Simulation summary

tetragonal polymorph of HfO2 (P42/nmc) with 6.25% of its cation sites taken by Sc and 6.25% by P, stress-free, one quasi-random Hf28Sc2P2O64 cell
functional: HSE06 on r2SCAN+rVV10 geometries
remark: not checked against measurements; the tetragonal cell is distorted, and is tetragonal only on average
theoretical band gap (counting any defect levels): 6.14 eV

wurtzite-structure AlN with 8.33% of its cation sites occupied by Fe, stress-free, one quasi-random Al44Fe4N48 cell, lowest unconstrained path found for polarization reversal in 48 formula units
functional: HSE06 on r2SCAN+rVV10 geometries
theoretical band gap (at the transition state): 3.07 eV

CaO in the rock-salt structure with Ba occupying 4 of the 16 Ca sites in the cell, one quasi-random cell, stress-free, space group P1
functional: DD-PBE0 on r2SCAN+rVV10 geometries
remark: not checked against measurements
theoretical band gap: 4.98 eV

ZrO2:Er (Pca2₁, 6.25% cation-site substitution, 1.56% of O sites vacant for charge balance), clamped to the polar phase's (001) plane at -2% biaxial strain, in its own lowest orientation, one quasi-random Zr30Er2O63 cell
functional: DFT (LDA)
remark: not checked against measurements; 4f levels left out
theoretical band gap (counting any defect levels): 3.33 eV

layered hexagonal (held flat) GaN with Zn on 16.7% of the cation sites and Hf on 16.7% of the cation sites, clamped to the wurtzite phase's (0001) plane at -2% biaxial strain, one quasi-random Ga32Zn8Hf8N48 cell
functional: HSE06 on r2SCAN+rVV10 geometries
remark: this method missed its lab check
theoretical band gap (counting any defect levels): 2.54 eV

rutile-type TiO2 with 4 substitutional P and 1 vacancy, both on the Ti sublattice, per 12 formula units, lowest arrangement found, stress-free, space group C2
functional: r2SCAN+rVV10
remark: not checked against measurements; the rutile cell is partly reconstructed
theoretical band gap: 2.91 eV

Hf0.5Zr0.5O2:Ba (Pca2₁, 3.12% cation-site substitution, 1.56% of O sites vacant for charge balance), (111) film at -3% biaxial strain, one quasi-random Zr16Hf15BaO63 cell, lowest unconstrained path found for polarization reversal in 32 formula units
functional: HSE06 on r2SCAN+rVV10 geometries
theoretical band gap (at the transition state): 5.38 eV

Be-Sn codoped zincblende AlN with 4.17% and 4.17% of the cations replaced, respectively, stress-free, one quasi-random Al44Be2Sn2N48 cell
functional: DFT (PBEsol)
remark: the same calculation in HSE06 missed its lab check
theoretical band gap (counting any defect levels): 2.64 eV

centrosymmetric orthorhombic (Pbcn) HfO2 with Mg dopants on 6.25% and Ta dopants on 12.5% of the metal sites, stress-free, one quasi-random Hf26Ta4Mg2O64 cell
functional: HSE06 on r2SCAN+rVV10 geometries
remark: not checked against measurements
theoretical band gap (counting any defect levels): 5.49 eV

Sr4Ti3O10:K,Ta (RP structure, 1 K_Sr and 1 Ta_Ti per 2 f.u.), lowest arrangement found, stress-free, space group C2
functional: r2SCAN+rVV10
remark: not checked against measurements
theoretical band gap: 2.25 eV

an NbOI2-type monolayer of TaOF2, relaxed from a polar start
functional: DFT (PBEsol)
remark: not checked against measurements; it has no polar well
theoretical band gap: 0.16 eV

bilayer of SnSSe (Se-Sn-S from the bottom) on SnSSe (S-Sn-Se from the bottom) in AbC BcA stacking, sites lettered from the bottom, anions in capitals
functional: rev-vdW-DF2
remark: not checked against measurements
theoretical band gap: 0.57 eV

Ca/Nb co-substituted GaN in the layered hexagonal phase, kept flat, with cation-site fractions of 33.3% and 16.7%, respectively, stress-free, one quasi-random Ga24Ca16Nb8N48 cell
functional: HSE06 on r2SCAN+rVV10 geometries
remark: this method missed its lab check
theoretical band gap (counting any defect levels): 2.07 eV

SrO in the rock-salt structure with Ba occupying 2 of the 16 Sr sites in the cell, one quasi-random cell, stress-free, space group Fmmm
functional: DD-PBE0 on r2SCAN+rVV10 geometries
remark: not checked against measurements
theoretical band gap: 5.21 eV

polar orthorhombic (Pca21) HfO2 with Ca on 3.12% of the cation sites and Ta on 6.25% of the cation sites, stress-free, one quasi-random Hf29Ta2CaO64 cell, lowest unconstrained path found for polarization reversal in 32 formula units
functional: HSE06 on r2SCAN+rVV10 geometries
theoretical band gap (at the transition state): 5.41 eV

ZrO2 (polar orthorhombic, No. 29) doped with Zn and Mo on 3.12% and 3.12% of the cation sites respectively, stress-free, one quasi-random Zr30ZnMoO64 cell, lowest unconstrained path found for polarization reversal in 32 formula units
functional: HSE06 on r2SCAN+rVV10 geometries
theoretical band gap (at the transition state): 3.72 eV

polar orthorhombic (Pca21) HfO2 with Mg on 3.12% of the cation sites and W on 3.12% of the cation sites, stress-free, one quasi-random Hf30MgWO64 cell
functional: hybrid DFT (HSE06)
remark: not checked against measurements
theoretical band gap (counting any defect levels): 3.97 eV

layered hexagonal (held flat) GaN with Mg on 16.7% of the cation sites and Zr on 16.7% of the cation sites, clamped to the wurtzite phase's (0001) plane at -2% biaxial strain, one quasi-random Ga32Mg8Zr8N48 cell
functional: HSE06 on r2SCAN+rVV10 geometries
remark: this method missed its lab check
theoretical band gap (counting any defect levels): 2.75 eV

La,Mo co-doped antipolar orthorhombic Pbca ZrO2 with 6.25% La and 3.12% Mo on the cation sites, stress-free, one quasi-random Zr29La2MoO64 cell
functional: DFT (r2SCAN)
remark: not checked against measurements
theoretical band gap (counting any defect levels): 2.26 eV

yttrium and niobium co-doped ZrO2, monoclinic P21/c polymorph, 6.25% and 6.25% of cation sites respectively, clamped to the polar phase's (001) plane at +2% biaxial strain, in its own lowest orientation, one quasi-random Zr28Y2Nb2O64 cell
functional: HSE06 on r2SCAN+rVV10 geometries
remark: not checked against measurements
theoretical band gap (counting any defect levels): 4.56 eV

Mg/Hf co-substituted AlN in the layered hexagonal phase, kept flat, with cation-site fractions of 8.33% and 8.33%, respectively, clamped to the wurtzite phase's (0001) plane at +2% biaxial strain, one quasi-random Al40Mg4Hf4N48 cell
functional: HSE06 on r2SCAN+rVV10 geometries
remark: this method missed its lab check
theoretical band gap (counting any defect levels): 3.14 eV

substitutionally doped TiO2 (α-PbO2 prototype, 16 formula units) with Er occupying 1 of the Ti sites and F occupying 1 of the O sites, lowest arrangement found, stress-free, space group P1
functional: HSE06 on r2SCAN+rVV10 geometries
remark: not checked against measurements; the α-PbO2-type cell's phonons weren't tested; 4f levels left out
theoretical band gap: 4.33 eV

vacancy-compensated Mg-doped wurtzite GaN (Mg on 18.8% of cation sites, vacancies on 6.25% of N sites), stress-free, one quasi-random Ga39Mg9N45 cell, lowest unconstrained path found for polarization reversal in 48 formula units
functional: HSE06 on r2SCAN+rVV10 geometries
theoretical band gap (at the transition state): 1.51 eV

Ca-Si codoped zincblende Al0.75Sc0.25N with 2.08% and 2.08% of the cations replaced, respectively, stress-free, one quasi-random Al34Sc12SiCaN48 cell
functional: r2SCAN+rVV10
remark: the same calculation in HSE06 missed its lab check
theoretical band gap (counting any defect levels): 2.77 eV

ZrO2 (polar orthorhombic, No. 29) doped with Zn and W on 6.25% and 6.25% of the cation sites respectively, stress-free, one quasi-random Zr28Zn2W2O64 cell, uniform polarization reversal with oxygen crossing the cation planes, through Pbcm
functional: HSE06 on r2SCAN+rVV10 geometries
theoretical band gap (at the transition state): 3.94 eV

wurtzite-structure ZnS with 33.3% of its cation sites occupied by Ca, stress-free, one quasi-random Zn32Ca16S48 cell
functional: HSE06 on r2SCAN+rVV10 geometries
remark: this method missed its lab check
theoretical band gap (counting any defect levels): 3.35 eV

α-In2Se3-type In2S3 bilayer with AcBbA BcCaB stacking and the fourfold-coordinated cations of both layers next to the interface, at -4% biaxial strain, sites lettered from the bottom, anions in capitals
functional: rev-vdW-DF2
remark: not checked against measurements; a layer's own planes slip at some shifts, so it may keep its form only by symmetry
theoretical band gap: 0.88 eV

wurtzite GaN with Sb on 16.7% of the cation sites, stress-free, one quasi-random Ga40Sb8N48 cell
functional: r2SCAN+rVV10
remark: the same calculation in HSE06 missed its lab check
theoretical band gap (counting any defect levels): 0.48 eV

layered hexagonal (held flat) GaN with Mg on 16.7% of the cation sites and Si on 16.7% of the cation sites, clamped to the wurtzite phase's (0001) plane at 0% biaxial strain, one quasi-random Ga32Mg8Si8N48 cell
functional: HSE06 on r2SCAN+rVV10 geometries
remark: this method missed its lab check
theoretical band gap (counting any defect levels): 2.97 eV

Be/Si co-substituted GaN in the layered hexagonal phase, kept flat, with cation-site fractions of 4.17% and 4.17%, respectively, stress-free, one quasi-random Ga44Be2Si2N48 cell
functional: DFT (r2SCAN)
remark: the same calculation in HSE06 missed its lab check
theoretical band gap (counting any defect levels): 1.97 eV

Ba4Ti3O10 in the Ruddlesden-Popper structure, (001) film at 0% biaxial strain, space group Fmm2
functional: HSE06 on r2SCAN+rVV10 geometries
remark: not checked against measurements
theoretical band gap: 3.75 eV

perovskite-phase SrTiO3 with Bi occupying 2 of the Sr sites and Sc occupying 2 of the Ti sites in 8 formula units, one quasi-random cell, stress-free, space group Cc
functional: DFT (LDA)
remark: not checked against measurements
theoretical band gap: 2.30 eV